hybrid DFT (HSE06) predicts that Sn_In-V_In in bixbyite indium sesquioxide [Ia-3] (charge -1, spin 1/2, on the In site with 6 O at a mean 2.18 Å and the In site with 6 O at a mean 2.19 Å, about C1 symmetry, nucleus: In with 6 O at 2.08 to 2.28 Å, 2.28 Å from the atom with the most spin) (remark: this charge is never the stable one; the isotropic part lacks core polarization) has an isotropic hyperfine coupling constant a_iso for ¹¹⁵In of -120 MHz and an anisotropic ¹¹⁵In hyperfine interaction constant b (A∥ = a + 2b) of -1.29 MHz.